Simulation summary

When ScHf in Pmma (spin-orbit: if heavy) is calculated with Ziman's formula (on r2SCAN's electron-phonon coupling, with PBEsol's spin-orbit correction), the phonon-limited TCR at 300 K (r2SCAN, including any SOC correction) is 0.357 % per K.
When CaRhAs2 in Cmcm is calculated with r2SCAN+rVV10, the ρ_calc is 6.15 g/cm^3, the E_hull (compound itself excluded from the hull) is 92 meV per atom, the crystal binding energy relative to isolated atoms is 4.39 eV/atom and the electronic density of states at the Fermi level N(E_F) is 0.34 per eV per atom.
We ran G0W0 from r2SCAN (with r2SCAN's spin-orbit coupling added) on BaLa4Ti4O15 in P3c1 and found that its calculated spin-orbit-corrected G0W0 minimum direct gap is 4.98 eV and its smallest vertical gap minus band gap by single-shot GW including spin-orbit effects is 0.04 eV.
When MgHgTe2 in I-42d (temperature: 600, bands: hse06, carriers: holes, doping: 19) is calculated with phonons at Γ and the response to a field (r2SCAN), the relative permittivity ε_r (static, AMSET input) is 13.3 and the ħω_po is 13 meV.